Computed values

1. 2H-Se2W (space group P63/mmc, No. 194), missing Se atom complexed with Ta incorporated on the W sublattice: r²SCAN binding energy Eb (> 0 is attractive) for Ta_W^- + V_Se^0 -> (Ta_W–V_Se)^- 0.07 eV
2. monoclinic O2Zr, Si incorporated on the Zr sublattice complexed with Ca incorporated on the Zr sublattice: PBE0 (remark: some electrons of Ca_Zr–Si_Zr(-3) may be the host's own) binding energy Eb (> 0 is attractive) for Ca_Zr^2- + Si_Zr^- -> (Ca_Zr–Si_Zr)^3- 0.19 eV
3. alpha-quartz SiO2 (space group P3221), As on Si's site next to a vacancy of Si: HSE (remark: As_Si–v_Si(+1) may not be converged) binding energy Eb (> 0 is attractive) for As_Si^+ + V_Si^0 -> (As_Si–V_Si)^+ 0.88 eV
4. HfSiO4 (space group I41/amd), Ti on Hf's site next to a vacancy of Hf: HSE binding energy Eb (> 0 is attractive) for neutral defects 0.69 eV
5. alpha-Al2O3, Ca incorporated on the Al sublattice complexed with Ca incorporated on the Al sublattice: HSE (remark: the host may rearrange around Ca_Al–Ca_Al(+2)) binding energy Eb (> 0 is attractive) for EF at the VBM 0.17 eV
6. diamond-cubic Ge, Sb at a substitutional site complexed with C at a substitutional site: r²SCAN binding energy Eb (> 0 is attractive) for C_Ge^0 + Sb_Ge^+ -> (C_Ge–Sb_Ge)^+ 0.01 eV
7. InGaZnO4 (space group P2/m), Hf on In's site next to Sn on In's site, an ordered alloy: HSE binding energy Eb (> 0 is attractive) for Hf_In^+ + Sn_In^+ -> (Hf_In–Sn_In)^2+ -0.27 eV
8. C (space group Fd-3m, No. 227), interstitial C complexed with interstitial C: r²SCAN binding energy Eb (> 0 is attractive) for C_i^0 + C_i^+ -> (C_i–C_i)^+ 5.89 eV, binding energy Eb (> 0 is attractive) for C_i^0 + C_i^0 -> (C_i–C_i)^0 6.56 eV, binding energy Eb (> 0 is attractive) for C_i^- + C_i^0 -> (C_i–C_i)^- 6.15 eV
9. ordered Hf0.5Zr0.5O2 (space group Pc, No. 7), interstitial H complexed with a missing Zr atom, compositionally ordered alloy: r²SCAN (remark: v_Zr can rearrange into a lower defect) binding energy Eb (> 0 is attractive) for V_Zr^2- + H_i^+ -> (V_Zr–H_i)^- 1.73 eV, binding energy Eb (> 0 is attractive) for V_Zr^4- + H_i^+ -> (V_Zr–H_i)^3- 2.27 eV
10. tungstenite (S2W) (space group P63/mmc, No. 194), O incorporated on the S sublattice complexed with Cl incorporated on the S sublattice: HSE binding energy Eb (> 0 is attractive) for EF at the VBM 0.07 eV, binding energy Eb (> 0 is attractive) for EF at midgap 0.07 eV, binding energy Eb (> 0 is attractive) for EF at the CBM 0.12 eV, binding energy Eb (> 0 is attractive) for neutral defects 0.12 eV
11. argutite (GeO2), Ga incorporated on the Ge sublattice complexed with Ga incorporated on the Ge sublattice: r²SCAN binding energy Eb (> 0 is attractive) for Ga_Ge^- + Ga_Ge^- -> (Ga_Ge–Ga_Ge)^2- -0.37 eV
12. CuAu-I ordered InGaAs2 (space group P-4m2), S on As's site next to a vacancy of Ga, an ordered alloy: HSE (remark: S_As–v_Ga(0) may not be converged; v_Ga can rearrange into a lower defect) binding energy Eb (> 0 is attractive) for S_As^+ + V_Ga^- -> (S_As–V_Ga)^0 0.87 eV